DFT results

tetragonal GaAlMn₂LaC in P4mm by r²SCAN => volume 16.2 Å³ per atom
tetragonal SnAg₂SrSi in I4mm by LDA => heat of formation -0.38 eV per atom
monoclinic red lead in P2₁/c by HSE06+BSE => n_BSE(589 nm) 2.781; vs measured: Pb3O4 (minium): refractive index 2.42 (at 589 nm, single value)
WTa3C4 in Amm2 by r²SCAN => theoretical density 11.80 g/cc, mean NN distance 2.045 Å, cell parameter a 3.383 Å, unit-cell parameter b 6.746 Å, c-axis length 9.555 Å, average distance from the Ta site to its 4 nearest neighbors 2.083 Å
tetragonal Al₄NP₂As in P4̄m2, fixed Ga₄NP₂As cell by CAM-B3LYP => calculated bandgap 4.45 eV
cubic InRh₃ in Pm3̄m, fixed Pt₃In cell by rev-vdW-DF2 (remark: without LO-TO splitting) => highest phonon wavenumber at q = 0 (without LO–TO splitting) 181 cm^-1
rhombohedral HgCs₂Rb₂P₂ in R3̄m by PET-MAD-S 1.6+D3(BJ) (machine-learned potential) => G_VRH 7.72 GPa, isotropic Young's modulus in the Voigt–Reuss–Hill (VRH) scheme 19.81 GPa, C11 26.62 GPa, C12 12.07 GPa, C13 6.00 GPa, C33 35.36 GPa
Rb3PSe4 in I-43m, on the lattice of Rb3SbSe4 by vdW-DF2 => calculated bandgap 1.32 eV
monoclinic CaSrGe₂Se₄ in P2/m, (001) biaxial strain, ε = +2.4% by r²SCAN => maximum first-shell Ca–neighbour separation r_max 3.014 Å, ε⊥ (normal to the (001) plane) -2.084 %
Fe3GaSn2 in P6/mmm by HSE12 => volume 18.1 Å³ per atom
cubic ordered Mg₀.₂₅Cd₀.₇₅S in P4̄3m, (001) biaxial strain, ε = -2.4% by r²SCAN => total energy per atom referenced to zero strain 4.554 meV atom⁻¹, mean in-plane normal stress in the tension-positive convention -1.264 GPa
cubic VTi₃C₄ in Pm3̄m by GGA-PBEsol => transverse sound velocity vt of the polycrystalline aggregate 6.180 km s⁻¹, Debye temperature ΘD from the average sound velocity 957.5 K